Calculated properties

HSE06 gives a neutral Ag-on-Ga antisite defect (5-fold site) in Sr2AgGa3Ge4 (P-4m2, tetragonal) (relative to the pure elements, supercell of 30 atoms) (remark: doubtful: it includes the strain energy of another functional's geometry) a defect formation energy of 0.02 eV.
r²SCAN predicts that a neutral W vacancy in InGaWO6 (P-421m) (36-atom cell) has an average displacement of first-nearest-neighbor atoms away from the defect site of 0.105 Å and a maximum atomic displacement in the host lattice of 0.494 Å.